First-principles data

AM05 run on MgTiCu₄ (F4̄3m, #216), Hf_{Ti} center, 1 in 4 finished: density of states within about 0.4 eV of the Fermi level = 0.629 states/eV per atom
WC run on TiNbAl₆ (C2/m, #12) finished: density of states within about 0.4 eV of the Fermi level = 0.331 states/eV per atom
BEEF-vdW run on Sc4Cu2GaAl (R-3m), Zn substituting for Al, 1 in 4 finished: density of states within about 0.4 eV of the Fermi level = 0.803 states/eV per atom
r²SCAN+rVV10 run on Ni₈InSn₂ (Immm, #71), neutral In_{Sn} center, 33-atom cell finished: density of states within about 0.4 eV of the Fermi level = 0.901 states/eV per atom